Simulation summary

r²SCAN+rVV10 predicts that intermetallic ZrRhCu2 (space group I4/mmm) has a magnetic moment of 0.00 Bohr magnetons per atom. HSE06 with spin-orbit coupling where it matters, averaged at 300 K, over all directions gives BaS3 (barium sulfide) (space group P-42_1m) an average effective mass of holes with the HSE06 hybrid functional of 1.63 mₑ. evGW0 from r²SCAN gives Se4SiZn2 (space group I-42m) an evGW0 direct band gap of 3.85 eV. r2SCAN predicts that intermetallic NiGa5 (space group I4/mcm) has an enthalpy of formation of -0.15 eV/atom.